{"formula": "gas-phase electron-impact dissociative ionization e + SnHI3 → SnHI2⁺ + I + 2e", "xc": "ωB97M-V//ωB97X-D3(BJ)", "remark": "not checked against measurements", "E_th (thermochemical, 0 K) [eV]": 10.03}
{"formula": "polar dissociation of an isolated TeF6 molecule to TeF5⁺ and F⁻ by electron impact", "xc": "ωB97M-V//ωB97X-D3(BJ)", "remark": "not checked against measurements", "E_th (thermochemical, 0 K) [eV]": 11.59}
{"formula": "the gas-phase dissociative ionization e⁻ + ZrCl4(PMe3) → ZrCl3(PMe3)⁺ + Cl + 2 e⁻", "xc": "PBE0-D3(BJ)//ωB97X-D3(BJ)", "remark": "not checked against measurements", "E_th (thermochemical, 0 K) [eV]": 10.47}
{"formula": "polar dissociation of an isolated CrO2F2 molecule to CrOF2⁺ and O⁻ by electron impact", "xc": "ωB97M-V//ωB97X-D3(BJ)", "remark": "not checked against measurements; unsure, as CCSD(T) disagrees; the double hybrid and the other functionals disagree", "E_th (thermochemical, 0 K) [eV]": 13.32}
{"formula": "gas-phase electron-impact dissociative ionization e + HCOF → HCO⁺ + F + 2e", "xc": "PBE0-D3(BJ)//ωB97X-D3(BJ)", "remark": "not checked against measurements", "E_th (thermochemical, 0 K) [eV]": 13.51}
{"formula": "gas-phase dissociative electron attachment e⁻ + Hf(NEtMe) → Hf + NEtMe⁻", "xc": "CCSD(T)//ωB97X-D3(BJ)", "remark": "not checked against measurements; an atom's spin-orbit lowering may be too small", "E_th (thermochemical, 0 K) [eV]": 3.36}
{"formula": "gas-phase dissociative ionization e⁻ + Ru(Me-amd)2(CO) → Ru(Me-amd)(CO) + Me-amd⁺ (rearranged) + 2 e⁻", "case": "Me-amd: N,N'-dimethylacetamidinato", "xc": "r²SCAN-D4//ωB97X-D3(BJ)", "remark": "not checked against measurements", "E_th (thermochemical, 0 K) [eV]": 11.82}
{"formula": "H⁻ + CH3CFCH⁺ ion-pair channel of gas-phase CH3CF=CH2 under electron impact", "case": "parent molecule: 2-fluoropropene", "xc": "PBE0-D3(BJ)//ωB97X-D3(BJ)", "remark": "not checked against measurements", "E_th (thermochemical, 0 K) [eV]": 13.19}